Simulation summary

With DFT (r2SCAN), we obtain for Al₂CS (I4̄2d) (at 300 K) a frequency below which heat is carried in 100 nm grains (50%) of 174 cm-1 and a frequency below which heat is carried in 100 nm grains (90%) of 293 cm-1.
With r2SCAN+rVV10, we obtain for Sb₂AsSe₂ (C2/m) (at 600 K) a frequency below which heat is carried in 100 nm grains (50%) of 36 cm-1 and a frequency below which heat is carried in 100 nm grains (90%) of 89 cm-1.
Calculations on NiSiB₂O₆ (R3̄) (at 600 K) with r2SCAN+U yield a frequency below which heat is carried in 100 nm grains (50%) of 156 cm-1 and a frequency below which heat is carried in 100 nm grains (90%) of 442 cm-1.
Calculations on ZrF4 (P21/c) (at 600 K) with DFT (r2SCAN) yield a frequency below which heat is carried in 100 nm grains (50%) of 72 cm-1 and a frequency below which heat is carried in 100 nm grains (90%) of 217 cm-1.
Calculations on AlSr₃O₄F (I4/mcm) (at 300 K) with DFT (r2SCAN) yield a frequency below which heat is carried in 100 nm grains (50%) of 124 cm-1 and a frequency below which heat is carried in 100 nm grains (90%) of 406 cm-1.
Calculations on BaGe₆N₈ (Imm2) (at 600 K) with DFT (r2SCAN) yield a frequency below which heat is carried in 100 nm grains (50%) of 121 cm-1 and a frequency below which heat is carried in 100 nm grains (90%) of 282 cm-1.
Calculations on elpasolite FeNaRb₂F₆ (at 300 K) with r2SCAN+U yield a frequency below which heat is carried in 100 nm grains (50%) of 54 cm-1 and a frequency below which heat is carried in 100 nm grains (90%) of 236 cm-1.
Calculations on Ga₄CdAs₄Se (R3m) (at 600 K) with DFT (r2SCAN) yield a frequency below which heat is carried in 100 nm grains (50%) of 76 cm-1 and a frequency below which heat is carried in 100 nm grains (90%) of 142 cm-1.
With DFT (r2SCAN), we obtain for Cr₃KS₅ (C2/m) (at 300 K) a frequency below which heat is carried in 100 nm grains (50%) of 106 cm-1 and a frequency below which heat is carried in 100 nm grains (90%) of 196 cm-1.
Calculations on HgZnTe2 (Pmn21) (at 300 K) with r2SCAN+rVV10 yield a frequency below which heat is carried in 100 nm grains (50%) of 41 cm-1 and a frequency below which heat is carried in 100 nm grains (90%) of 84 cm-1.
With r2SCAN+U, we obtain for FeMnLiO₄ (Imma) (at 600 K) a frequency below which heat is carried in 100 nm grains (50%) of 102 cm-1 and a frequency below which heat is carried in 100 nm grains (90%) of 269 cm-1.
With DFT (r2SCAN), we obtain for Sr2GdRuO6 (P21/c) (at 600 K) a frequency below which heat is carried in 100 nm grains (50%) of 62 cm-1 and a frequency below which heat is carried in 100 nm grains (90%) of 198 cm-1.
Calculations on CoCaN (P4₂/mmc) (at 600 K) with DFT (r2SCAN) yield a frequency below which heat is carried in 100 nm grains (50%) of 154 cm-1 and a frequency below which heat is carried in 100 nm grains (90%) of 321 cm-1.
With DFT (r2SCAN), we obtain for SNAS (NbAl₃Sr₃Si₂O₁₄) (at 300 K) a frequency below which heat is carried in 100 nm grains (50%) of 72 cm-1 and a frequency below which heat is carried in 100 nm grains (90%) of 350 cm-1.
Calculations on PtNa₂O₂ (Immm) (at 300 K) with DFT (r2SCAN) yield a frequency below which heat is carried in 100 nm grains (50%) of 112 cm-1 and a frequency below which heat is carried in 100 nm grains (90%) of 221 cm-1.
With DFT (r2SCAN), we obtain for VCa₅N₅ (Pbcm) (at 600 K) a frequency below which heat is carried in 100 nm grains (50%) of 84 cm-1 and a frequency below which heat is carried in 100 nm grains (90%) of 287 cm-1.